Relaxed structures from a DFT study of Ir on Al's site in AlN (P63mc)

They can include metastable forms and reference structures, such as a clean host or a free molecule. Learned potentials proposed many of the starting structures, and made any amorphous part.

A periodic cell (Al79IrN80, charge -3, net moment 1 μB), relaxed in HSE06:
160
Lattice="-12.4285 0 0 6.2142 -5.3817 9.9579 -1.5536 13.4542 0" pbc="T T T"
Al -9.314 1.754 0.035
Al -10.88 4.436 0.003
Al -1.559 4.476 0.003
Al -12.424 7.155 0
Al -1.548 9.837 0.004
Al -9.378 12.558 0.002
Al -6.196 12.565 0.002
Al -2.978 12.602 0.034
Al -12.407 1.678 0.062
Ir -12.6 13.032 0.158
N -7.762 -0.898 1.914
N -4.665 -0.89 1.904
N -1.576 -0.892 1.944
N -9.288 1.835 1.948
N -6.214 1.789 1.901
N -3.12 1.797 1.907
N -10.875 4.491 1.915
N -7.752 4.493 1.902
N -4.664 4.478 1.891
N -1.572 4.505 1.911
N -9.314 7.158 1.896
N -6.208 7.176 1.885
N -3.117 7.161 1.889
N 0 7.169 1.904
N -10.864 9.834 1.9
N -1.566 9.831 1.906
N -7.767 9.864 1.894
N -4.661 9.868 1.895
N -0.056 1.864 1.988
N -10.886 -1.006 2.255
Al -10.896 0.848 2.363
Al -7.779 0.892 2.499
Al -4.664 0.895 2.493
Al -1.555 0.903 2.513
Al -9.318 3.6 2.499
Al -6.216 3.578 2.483
Al -3.107 3.586 2.49
Al -0.012 3.617 2.514
Al -10.873 6.277 2.49
Al -7.759 6.276 2.479
Al -4.663 6.269 2.476
Al -1.559 6.285 2.49
Al -9.32 8.955 2.471
Al -6.212 8.971 2.468
Al -3.112 8.956 2.471
Al 0.001 8.974 2.489
Al -10.859 11.631 2.499
Al -1.586 11.631 2.512
Al -7.77 11.667 2.475
Al -4.669 11.669 2.48
N -9.277 -1.826 4.425
N -6.207 -1.793 4.373
N -3.124 -1.791 4.378
N -0.054 -1.83 4.438
N -7.763 0.89 4.404
N -4.663 0.892 4.4
N -1.567 0.896 4.419
N 1.55 0.926 4.385
N -9.32 3.606 4.402
N -6.213 3.577 4.378
N -3.106 3.586 4.391
N -0.003 3.62 4.422
N -7.762 6.273 4.371
N -4.658 6.266 4.366
N -1.553 6.281 4.389
N 1.557 6.283 4.391
N -9.321 8.952 4.364
N -6.212 8.964 4.364
N -3.106 8.95 4.361
N 0 8.961 4.393
Al 1.549 -0.9 4.862
Al -7.778 9.866 4.943
Al -4.647 9.868 4.938
Al -7.757 -0.909 4.993
Al -4.665 -0.91 4.991
Al -1.572 -0.906 4.994
Al -9.333 1.792 4.959
Al -6.217 1.787 4.987
Al -3.112 1.792 4.993
Al 0.008 1.8 4.957
Al -7.761 4.483 4.979
Al -4.664 4.478 4.975
Al -1.56 4.494 4.997
Al 1.56 4.496 4.998
Al -9.31 7.172 4.98
Al -6.21 7.167 4.962
Al -3.112 7.172 4.974
Al 0.003 7.173 4.991
Al -1.563 9.849 4.987
Al 1.561 9.852 4.983
N -6.24 -3.588 6.81
N -3.064 -3.581 6.8
N 1.553 -0.901 6.835
N -6.204 7.167 6.834
N 0.008 -3.603 6.882
N 3.103 -3.6 6.875
N -7.755 -0.906 6.892
N -4.661 -0.921 6.894
N -1.564 -0.898 6.893
N -6.209 1.78 6.884
N -3.114 1.789 6.89
N -0.004 1.803 6.877
N 3.114 1.792 6.873
N -7.753 4.469 6.859
N -4.666 4.465 6.852
N -1.562 4.49 6.895
N 1.564 4.494 6.897
N -9.308 7.177 6.862
N -3.099 7.18 6.851
N 0.008 7.166 6.888
Al 0.007 -1.797 7.439
Al 3.101 -1.797 7.443
Al 1.554 0.886 7.432
Al -6.202 8.988 7.373
Al -6.212 -1.836 7.516
Al -3.107 -1.827 7.502
Al -7.767 0.886 7.469
Al -4.661 0.874 7.481
Al -1.552 0.895 7.466
Al -6.209 3.583 7.474
Al -3.12 3.591 7.488
Al 0.003 3.597 7.471
Al 3.123 3.588 7.476
Al -7.745 6.274 7.505
Al -4.659 6.275 7.498
Al -1.565 6.29 7.496
Al 1.583 6.294 7.507
Al -3.112 8.964 7.465
Al 0.004 8.963 7.476
Al 3.115 8.968 7.47
N -4.62 -4.043 9.113
N 4.61 -4.455 9.345
N 1.546 0.885 9.348
N -4.478 6.145 9.289
N 4.525 6.12 9.317
N -1.529 -4.478 9.355
N 1.551 -4.476 9.372
N -6.249 -1.789 9.404
N -3.065 -1.766 9.395
N 0.009 -1.796 9.355
N 3.094 -1.785 9.358
N -4.659 0.87 9.377
N -1.535 0.899 9.366
N 4.655 0.891 9.37
N -6.206 3.549 9.369
N -3.09 3.539 9.378
N 3.094 3.543 9.37
N 0.009 3.602 9.37
N -1.527 6.297 9.386
N 1.572 6.309 9.395
Al 1.55 -0.901 9.943
Al 0.008 1.805 9.939
Al 3.098 1.774 9.944
Al -1.564 4.499 9.944
Al 1.578 4.512 9.945
Al -0.002 -3.592 9.951
Al 3.102 -3.581 9.954
Al -1.536 -0.893 9.955
Al -3.102 1.767 9.953
Al -4.658 4.488 9.95
